| Crystal | Case | Functional | Remark | XPS chemical shift of Hf 4f7/2 from the substrate component [eV] |
|---|---|---|---|---|
| hydroxylated monoclinic HfO₂(1̄11) surface (2.3 terminal OH/nm², 2.3 bridging OH/nm²) | surface Hf atom (bonded to 6 O, and to N of the adsorbate; 1.5 Å below the adsorbate-free surface's top heavy atom) beside intact adsorbed SiH(NMe2)3, at a coverage of 0.76/nm² | HSE06 ΔSCF on r²SCAN+rVV10 geometries | its lab check passed, but had no case like this; less sure for a transition metal in a compound | 0.22 |